Calculated properties

formula, case, theory, remark, result
"(0001) face of hexagonal La₂O₃, initially bare, after each of 7.5 O per nm² is replaced by 2 Cl", "reaction O(surface) + 2 HCl(g) → 2 Cl(surface) + H2O(g), 1.20 nm² surface cell", RPBE//r²SCAN+rVV10, "not checked against measurements; a rebuilt layer, which a real surface needn't reach", mean reaction energy (from zero up to this coverage) -2.25 eV; mean reaction energy (from 5.8 per nm² up to this coverage) -1.71 eV
"fluorinated monoclinic ZrO₂(001) with a bridging F coverage of 7.5 per nm², in which 1.9 O per nm² have been replaced by 2 F each", "reaction O(surface) + F2(g) → 2 F(surface) + 1/2 O2(g), 1.07 nm² surface cell", RPBE//r²SCAN+rVV10, "not checked against measurements; a rebuilt layer, which a real surface needn't reach", mean reaction energy (from zero up to this coverage) -4.28 eV
"initially bare Nb(110), after adsorbing 3.3 Br per nm²", "reaction HBr(g) → Br(surface) + 1/2 H2(g), 0.92 nm² cell", r²SCAN+rVV10, this method missed its lab check, mean reaction energy (from zero up to this coverage) -3.05 eV
"initially bare α-Al2O3(1-102), after replacing 0.8 O per nm² by 2 Br each", "reaction O(surface) + 2 HBr(g) → 2 Br(surface) + H2O(g), 1.22 nm² cell", RPBE//r²SCAN+rVV10, not checked against measurements, mean reaction energy (from zero up to this coverage) -0.65 eV
"W(110)-(2×1)-O (0.5 ML, threefold hollow sites) after adsorption of 14.2 Cl atoms/nm²", "reaction HCl(g) → Cl(surface) + 1/2 H2(g), 1.13 nm² surface cell", r²SCAN+rVV10, "this method missed its lab check; a rebuilt layer, which a real surface needn't reach", mean reaction energy (from zero up to this coverage) -0.62 eV
clean Rh(111) surface after uptake of 1.3 N atoms/nm², "reaction 1/2 N2(g) → N(surface), 0.75 nm² surface cell", RPBE//r²SCAN+rVV10, r2SCAN+rVV10 missed its lab check; its electronic state is in doubt; r2SCAN+rVV10's magnetism here may be an artefact, mean reaction energy (from zero up to this coverage) -0.03 eV
clean Au(111) surface after uptake of 13.7 F atoms/nm², "reaction 1/2 F2(g) → F(surface), 0.87 nm² surface cell", RPBE//r²SCAN+rVV10, "r2SCAN+rVV10 missed its lab check; a rebuilt layer, which a real surface needn't reach", mean reaction energy (from zero up to this coverage) -1.30 eV; mean reaction energy (from 10.3 per nm² up to this coverage) -1.24 eV